AgCoO2 in P63/mmc, interstitial Co; r2SCAN with HSE06 band edges; charge-state transition level (+/0) referenced to the VBM: 1.30 eV; charge-state transition level (+/0) under the CBM: 1.46 eV
potassium calcium fluoride in Pnma, substitutional Y on the Ca site, in the growth that favours it most; r2SCAN with HSE06 band edges (remark: further charges may be stable); defect formation energy ΔHD,q (q = +1, EF = EV): -6.92 eV; defect formation energy ΔHD,q (q = -1, EF = EV): 9.94 eV
rock-salt mercury telluride(100) slab in Fm-3m, top layer HgTe, then HgTe; r2SCAN+rVV10; directionally averaged tensile surface stress: 1.3 N/m
HoIr2(311) slab in Fd-3m, top layer half a layer of Ir, then Ho; DFT (r2SCAN); work function φ: 4.05 eV
monoclinic hafnium oxide, complex of substitutional Ca on the Hf site and substitutional Sr on the Hf site; DFT (r2SCAN) (remark: the host may rearrange around Ca_Hf–Sr_Hf(0); the host may rearrange around Ca_Hf(0); the host may rearrange around Sr_Hf(0)); pairing energy for Ca(Hf)⁰ + Sr(Hf)⁰ ⇌ (Ca(Hf)–Sr(Hf))⁰ (positive if bound): 0.91 eV
chalcopyrite-type zinc tin antimonide(110) slab, top layer Sb, then ZnSn; r2SCAN+rVV10; surface energy per unit area: 0.66 J m-2
HfSiO4 in I41/amd, N on O's site next to Ti on Hf's site; hybrid DFT (HSE06) (remark: N_O–Ti_Hf(+5) may not be converged; the host may rearrange around N_O–Ti_Hf(+5); shallow levels aren't counted); highest stable charge state: 5 e
BaRu2O6(11-20) slab in P-31m, top layer 2 O, then O, from the bulk band edges; DFT (r2SCAN); CBM depth below vacuum: 4.58 eV
Sc3GaC(110) slab in Pm-3m, top layer half a layer of Sc, then ScGaC; DFT (r2SCAN); work function φ: 2.40 eV
Mg2(SeO3)F2 in Pnma, vacant O site, site 4c at 0.16 0.25 0.1; r2SCAN with HSE06 band edges (remark: further charges may be stable); zero-phonon energy for electron capture at a centre of charge +1: 4.20 eV; Franck–Condon relaxation energy on electron trapping by the +1 charge state: 1.36 eV; mean energy of the phonons coupled to electron capture by a center of charge +1: 63 meV; Huang–Rhys factor (lower bound) for electron capture in the +1 charge state: 21.7; classical barrier height Eb for radiationless electron capture at defect charge +1: 1.48 eV; free-to-bound emission peak (radiative electron capture, initial q = +1): 2.84 eV
GeS1.5Se0.5 in I-42d, statistically disordered mixed crystal; r2SCAN+rVV10; volume: 24.3 Å³ per atom
V4As3 in C2/m, neutral vacant As site, site 4i at 0.36 0 0.02, As-rich; DFT (r2SCAN); unrelaxed formation energy E_f: 3.47 eV; net magnetic moment change Δμ: 0.7 μ_B